{"compound": "Au2SnO4", "space_group": "P-1", "method": "r2SCAN+rVV10", "calculated density [g/cm³]": 10.35, "decomposition energy (negative if stable) [meV per atom]": 94, "cohesive energy (E_coh) [eV per atom]": 4.04}
{"compound": "copper(II) oxide (CuO)", "space_group": "Pbcm", "method": "r2SCAN+U", "largest altermagnetic band splitting [eV]": 0.11, "average altermagnetic spin splitting [eV]": 0.016, "stabilization energy of the best altermagnetic state over the best non-altermagnetic state [meV per magnetic atom]": 5.6}
{"compound": "YMnCoSi2", "space_group": "P4/nmm", "method": "DFT-r2SCAN", "ΔHf [eV per atom]": -0.70}
{"compound": "Ga2C", "space_group": "P-1", "method": "DFT-r2SCAN", "calculated density [g/cm³]": 4.97, "decomposition energy (negative if stable) [meV per atom]": 57, "cohesive energy (E_coh) [eV per atom]": 4.37, "density of states at the Fermi level [per eV per atom]": 0.15}
{"compound": "Ge2SiP4", "space_group": "Pnma", "method": "PET-MAD, harmonic, on a structure that the potential relaxed and DFT didn't", "lowest Γ-point optical phonon frequency from a machine-learned potential (negative if imaginary) [cm-1]": 21, "maximum phonon frequency at Γ from a machine-learned interatomic potential (no NAC) [cm-1]": 481, "lowest cell-doubling zone-boundary phonon frequency (MLIP, imaginary modes shown as negative) [cm-1]": 15, "largest imaginary phonon frequency from a machine-learning potential (given as negative, 0 if none) [cm-1]": 0, "maximum phonon frequency (machine-learning potential) [cm-1]": 482, "average phonon frequency from a machine-learning interatomic potential [cm-1]": 262}
{"compound": "RbBC8", "space_group": "P-6", "method": "r2SCAN+rVV10", "calculated density [g/cm³]": 2.31, "decomposition energy (negative if stable) [meV per atom]": 20, "cohesive energy (E_coh) [eV per atom]": 6.97}
{"compound": "Nb5Co4Ge", "space_group": "C2/m", "method": "DFT-r2SCAN", "remark": "the magnetic order is undecided", "largest atom-resolved magnetic moment [μB]": 1.89, "net magnetization [T]": 0.27, "abs(P(EF)) [%]": 1, "energy by which FM order is favored over the best competing order [meV per magnetic atom]": -4}
{"compound": "In2SnO4", "space_group": "P21/c", "method": "r2SCAN+rVV10", "cell volume per atom [Å3/atom]": 15.0}
{"compound": "VO2F", "space_group": "P21/m", "system": "no spin", "method": "r2SCAN+U", "calculated density [g/cm³]": 3.38}
{"compound": "Au2MoS4", "space_group": "P-1", "method": "r2SCAN+rVV10", "cell volume per atom [Å3/atom]": 20.6}
{"compound": "Na2CBr", "space_group": "Immm", "method": "DFT-r2SCAN", "calculated density [g/cm³]": 2.49, "decomposition energy (negative if stable) [meV per atom]": 155, "cohesive energy (E_coh) [eV per atom]": 3.52}
{"compound": "GaTi4SbO12", "space_group": "P21212", "system": "(031) slab", "method": "DFT-r2SCAN", "IP [eV]": 7.23}
{"compound": "Ca2TbCr3Te4", "space_group": "P4mm", "method": "DFT-r2SCAN", "remark": "4f moments left out; the magnetic order is undecided", "total magnetic moment per atom [Bohr magnetons per atom]": 0.50}
{"compound": "Ba2Fe3PdGe4", "space_group": "P42/mcm", "system": "(113) slab", "method": "DFT-r2SCAN", "remark": "perhaps lowered by a distortion", "surface formation energy [J/m²]": 0.79}
{"compound": "SiNH", "space_group": "Pmn21", "system": "no spin", "method": "r2SCAN+rVV10", "cell volume per atom [Å3/atom]": 10.9}
{"compound": "MgCoSb6", "space_group": "P-3m1", "method": "r2SCAN+rVV10", "cell volume per atom [Å3/atom]": 25.2}
{"compound": "Zn2ZrO4", "space_group": "Pnnm", "method": "DFT-r2SCAN", "calculated density [g/cm³]": 5.63, "decomposition energy (negative if stable) [meV per atom]": 64, "cohesive energy (E_coh) [eV per atom]": 5.33}
{"compound": "Ge2S4F", "space_group": "P21/c", "method": "DFT-r2SCAN", "calculated VBM–CBM gap [eV]": 2.56}
{"compound": "GaSnSb", "space_group": "P63mc", "system": "(11-21) slab", "method": "r2SCAN+rVV10", "surface formation energy [J/m²]": 0.68}
{"compound": "SrMnO2(SO4)", "space_group": "P-1", "method": "r2SCAN+U", "cell volume per atom [Å3/atom]": 11.6}
{"compound": "Cd6BeNiCr16S32", "space_group": "Cm", "system": "(010) surface", "method": "DFT-r2SCAN", "surface formation energy [J/m²]": 1.13}
{"compound": "Li3RuO4", "space_group": "P2/c", "method": "DFT-r2SCAN", "calculated density [g/cm³]": 4.35, "decomposition energy (negative if stable) [meV per atom]": -23, "cohesive energy (E_coh) [eV per atom]": 4.61}
{"compound": "La2Mg3Ge3", "space_group": "P-6m2", "system": "spin polarization neglected", "method": "DFT-r2SCAN", "ΔHf [eV per atom]": -0.61}
{"compound": "Mg3TeO5", "space_group": "P21/m", "method": "r2SCAN+rVV10", "calculated density [g/cm³]": 4.49, "decomposition energy (negative if stable) [meV per atom]": 57, "cohesive energy (E_coh) [eV per atom]": 4.85}
{"compound": "Li3BaHoO4", "space_group": "P-42m", "method": "DFT-r2SCAN", "calculated density [g/cm³]": 4.73, "decomposition energy (negative if stable) [meV per atom]": 199}
{"compound": "NiPd2O5", "space_group": "P-3", "method": "r2SCAN+U", "remark": "the magnetic order is undecided", "total magnetic moment per atom [Bohr magnetons per atom]": 0.00}
{"compound": "HgSiI2F6", "space_group": "P-1", "method": "DFT-HSE06", "calculated minimum direct band gap [eV]": 3.12, "calculated band gap with SOC [eV]": 2.84}
{"compound": "CaOs2O6", "space_group": "Pnma", "method": "DFT-HSE06", "calculated VBM–CBM gap [eV]": 1.62}
{"compound": "ZnBe2N2", "space_group": "R3m", "method": "DFT-r2SCAN", "calculated density [g/cm³]": 4.53, "cohesive energy (E_coh) [eV per atom]": 4.50}
{"compound": "SrGaO", "space_group": "P2/m", "method": "DFT-r2SCAN", "total magnetic moment per atom [Bohr magnetons per atom]": 0.00}
{"compound": "K3In2", "space_group": "P4132", "method": "DFT-r2SCAN", "ΔHf [eV per atom]": -0.07}
{"compound": "Co2Pd5GaS2", "space_group": "I4/mmm", "method": "DFT-r2SCAN", "total magnetic moment per atom [Bohr magnetons per atom]": 0.32}